Computed values

Calculations on MoSi2-type Ti2Pd (I4/mmm) (+2.25% shear strain between [100] and [001]) with LDA (VWN) yield a calculated VBM–CBM gap of 0.00 eV.